Calculated properties

4H-SiC (P63mc), P on Si's site next to interstitial O, 4H polytype, charge -1, Cs symmetry, atom: the defect's P, with 1 O and 4 C as neighbours by r2SCAN -> single-atom spring constant k_max along the stiffest direction with all other atoms clamped 29.5 eV/Å², on-site force constant along the intermediate principal axis (all other atoms fixed) 28.6 eV/Å², self-force constant along the softest principal axis with the rest of the lattice frozen 24.1 eV/Å²
wurtzite GaN (P63mc), B on Ga's site next to P on N's site, charge 0, Cs symmetry, atom: the defect's B, with 3 N and 1 P as neighbours by r2SCAN -> single-atom spring constant k_max along the stiffest direction with all other atoms clamped 23.0 eV/Å², on-site force constant along the intermediate principal axis (all other atoms fixed) 15.3 eV/Å², self-force constant along the softest principal axis with the rest of the lattice frozen 14.6 eV/Å²
HfO2 (Pca21), La on Hf's site next to N on O's site, charge +1, at a 3-fold site of O, C1 symmetry, atom: the defect's N, with 1 O, 3 Hf and 1 La as neighbours by r2SCAN -> single-atom spring constant k_max along the stiffest direction with all other atoms clamped 31.3 eV/Å², on-site force constant along the intermediate principal axis (all other atoms fixed) 19.0 eV/Å², self-force constant along the softest principal axis with the rest of the lattice frozen 6.26 eV/Å²